First-principles data

- BaMo3As3 in P6_3/m: DFT (r2SCAN) electronic density of states at the Fermi level N(E_F) 0.61 per eV per atom
- NiAl6Ge2 in P-62m: DFT (r2SCAN) electronic density of states at the Fermi level N(E_F) 0.38 per eV per atom
- CaRh5P2 in Immm: DFT (r2SCAN) electronic density of states at the Fermi level N(E_F) 0.46 per eV per atom
- Pd5GeSi in P4/mmm: DFT (r2SCAN) electronic density of states at the Fermi level N(E_F) 0.15 per eV per atom
- Ba3Mg4Si4 in Immm: DFT (r2SCAN) electronic density of states at the Fermi level N(E_F) 0.067 per eV per atom
- SrCu2In5 in Immm: DFT (r2SCAN) electronic density of states at the Fermi level N(E_F) 0.28 per eV per atom
- Ti8CuC4 in C2/m: DFT (r2SCAN) electronic density of states at the Fermi level N(E_F) 0.58 per eV per atom
- Ta2MoSeS5 in Cm: r2SCAN+rVV10 electronic density of states at the Fermi level N(E_F) 0.44 per eV per atom
- Y3Ag4Ga2 in C2/m: DFT (r2SCAN) electronic density of states at the Fermi level N(E_F) 0.58 per eV per atom
- CaZn5 in Pnma: DFT (r2SCAN) electronic density of states at the Fermi level N(E_F) 0.36 per eV per atom
- La4Au3In in Pmm2: DFT (r2SCAN) electronic density of states at the Fermi level N(E_F) 0.82 per eV per atom
- Sr2PdAu3Sn4 in P-4m2: DFT (r2SCAN) electronic density of states at the Fermi level N(E_F) 0.43 per eV per atom